First-principles data

Ga4InMg2(101) surface (space group I4/mmm); r2SCAN; WF: 4.28 eV